{"formula": "trigonal HfSi2C3", "sg": "P3m1", "xc": "DFT-HSE06", "E_form [eV atom⁻¹]": -0.2}
{"formula": "tetragonal Zr4NiAg", "sg": "P4/mcc", "xc": "BEEF-vdW", "remark": "doubtful: it includes the strain energy of another functional's geometry", "E_form [eV atom⁻¹]": -0.1}
{"formula": "PtSbSe", "sg": "P213", "xc": "DFT-r2SCAN", "remark": "doubtful: it includes the strain energy of another functional's geometry", "E_form [eV atom⁻¹]": -0.5}
{"formula": "tetragonal Sc3Mo4", "sg": "I4/mmm", "xc": "DFT-HSE06", "remark": "doubtful: it includes the strain energy of another functional's geometry", "E_form [eV atom⁻¹]": 0.0}